DFT results

Within MACE-MPA-0 (machine-learned potential), the (11-20) RuIr surface [P-6m2, #187] (9.5-Å-thick slab) is found to have a surface energy σ of 3.15 J/m^2. Within PBEsol, a neutral Ge vacancy (V_Ge) in ordered Ge1.5Si1.5N4 [P-6, #174] (supercell size: 28 atoms) is found to have a net spin magnetic moment per cell of 3.975 Bohr magnetons. Within PBE, InAl3P4 [P3m1] is found to have a calculated band-gap energy of 1.50 eV. the (11-20) WMoC surface [P3m1, #156] (6.1-Å-thick slab) was studied in PBE, where its work function Φ equals 4.12 eV.